Q: What does r2SCAN on r2SCAN+rVV10 geometries give for a surface Ge atom (bonded to 4 Ge, and to Ru of the adsorbate; 1.9 Å below the adsorbate-free surface's top heavy atom) beside intact adsorbed Ru(EtCp)2 on clean Ge(100)-p(2×2) with buckled dimers (coverage 0.78 per nm²) (remark: partly dissociated, with a bond stretched by over 18%)?
A: The Bader atomic charge q(Ge) in the electronic ground state is -0.10 e and the Q_Bader of Ge (final state, incl. core-hole charge) is -0.41 e.